First-principles data

Within HISS, the (010) surface plane of Cu2MgSiSe3Te [#8] (8.2 Å slab) is found to have an electron affinity χ of 3.53 eV. The (001) surface of CsTl2NbTe4 [I-42m] (18.0 Å film) was studied in DFT-LDA, where its electron affinity χ equals 3.88 eV. A (10-11) slab of PbLi2Na2Sb2 (about 8 Å thick, orientation given in the ordered crystal's axes, with silver in place of the outermost lithium) was studied in HSE06 hybrid DFT, where its electron affinity χ equals 3.43 eV. The (10-10) surface plane of SnCs2Cl6 [#164] (18.7 Å slab) was studied in HSE06 hybrid DFT, where its electron affinity χ equals 3.06 eV. The (11-20) surface plane of LuLiTe2 [#164] (4.2 Å slab) was studied in TASK, where its electron affinity χ equals 3.11 eV. Within r2SCAN meta-GGA, the (100) surface plane of ordered PbSnS1.5Te0.5 [#2] (20.7 Å slab) (remark: doubtful: the cells may differ in a second way, such as a distortion that only some of them made, so their differences needn't come from the stated change) is found to have an electron affinity χ of 4.22 eV. Within HSE06 hybrid DFT, a sheet of CdSn2O2Br2 is found to have an electron affinity χ of 3.08 eV. A (10-10) slab of Be3N2 (thickness ≈ 7 Å, Mg substituted for the outermost Be) was studied in HISS, where its electron affinity χ equals 1.79 eV. Within r2SCAN+D3(BJ), the (10-10) surface plane of PdBaO3 [#186] (14.7 Å slab) is found to have an electron affinity χ of 2.23 eV. The (110) surface plane of Mg2NF [#141] (5.9 Å slab) was studied in HSE06 hybrid DFT, where its electron affinity χ equals 2.57 eV. Within r2SCAN+rVV10, the (11-20) surface of In3Ga2As4Sb [R3m] (4.2 Å film) is found to have an electron affinity χ of 3.66 eV. Within DFT-LDA, the (110) surface of CdSnSb2 [I-42d] (4.6 Å film) is found to have an electron affinity χ of 4.29 eV.